First-principles data

Compound  Symmetry  Case  Method  Enthalpy of formation [eV per atom]
Co2GeSiZr  Cmmm  (1,1) superlattice  DFT-r2SCAN  -0.6